Simulation summary

tetragonal TaRe2Ga (P4/mmm) by PET-OMat-S (machine-learned potential) -> shear modulus (Hill average) 82.81 GPa, Young's modulus (Hill average) 223.2 GPa, elastic constant C11 361.3 GPa, elastic constant C12 156.2 GPa, elastic constant C13 210.6 GPa, elastic constant C33 323.3 GPa
Ti2Co3Cu2 (R3m) by SevenNet-l3i5 (machine-learned potential) -> shear modulus (Hill average) 27.15 GPa, Young's modulus (Hill average) 77.35 GPa, elastic constant C11 224.1 GPa, elastic constant C12 130.6 GPa, elastic constant C13 139.7 GPa, elastic constant C33 286.8 GPa
tetragonal Ir2Ni4Al2C (P4/mmm) by r2SCAN meta-GGA -> volume 12 Å³ per atom
monoclinic C14H20CuF12N2O2 (P2/c), at a pressure of 1.5 GPa by DFT-LDA -> largest spin moment on one atom 0.495 μB
trigonal RaSb2O6 (P-31m), (0001) in-plane biaxial strain of +1.5% by r2SCAN meta-GGA -> energy relative to the unstrained cell 5.614 meV/atom, mean in-plane stress, positive in tension 3.787 GPa
tetragonal CoCu3Al (I4mm) by AM05 -> density of states within about 0.2 eV of the Fermi level 0.774 states/eV per atom, spin polarisation near the Fermi level -56.75 %, largest spin moment on one atom 1.264 μB
BeAu2F4 (I-42m) by OFR2 -> formation energy -1.4 eV per atom
orthorhombic NaIn2Br3 (Immm) by GAM -> lowest optical phonon at the zone centre (negative if imaginary) 26.66 cm⁻¹, mean electronic relative permittivity 4.374, long-wavelength refractive index (mean over directions) 2.091